DFT results

crystal & space group & case & theory & remark & result \\
\hline
Li5Hg2Bi5 & I4mm & wavelength: 1000, thickness: 10 & r²SCAN+rVV10, from the optical spectrum & - & Drude plasma frequency 7.12 eV \\
vanadium rhodium silicide V6RhSi & Pm-3, No. 200 & - & time-dependent r²SCAN & - & energy of the dominant peak in the electron energy-loss spectrum from time-dependent DFT 22.9 eV \\
SiTeS & Cc & - & r²SCAN+rVV10 & - & electron density-of-states effective mass 1.84 m₀; lightest principal electron mass 0.47 m₀; effective electron mass mn* in the direction of largest mass 1.09 m₀; splitting between the lowest and next conduction bands at the conduction band minimum 0.23 eV; density of states effective mass of holes mdh 0.73 m₀; hole effective mass in the lightest direction 0.51 m₀ \\
AlNaSiO4 & I-4, No. 82 & - & DFT-HSE06 & - & calculated band gap 6.75 eV \\
CdAs2O6 & P-31m & - & DFT-HSE06 & - & formation energy from the elements -1.30 eV/atom \\
YbPdTl intermetallic & P-62m, No. 189 & - & anisotropic Eliashberg theory in PBEsol & - & superconducting transition temperature from anisotropic Eliashberg theory 0.0 K \\
PbB2O4 & Pbcn & - & DFT-r2SCAN & without LO-TO splitting & highest-frequency Γ mode without LO–TO splitting 1545 1/cm \\
Sr2Pb intermetallic & P63/mmc, No. 194 & - & DFT-r2SCAN & - & width of the photon-energy interval showing hyperbolic behaviour 0.00 eV; CIELAB chroma C*ab 9; lightness index L* 80; redness (a*) -5; b* component in CIE L*a*b* color space 7; solar absorptivity of a planar surface 51 % \\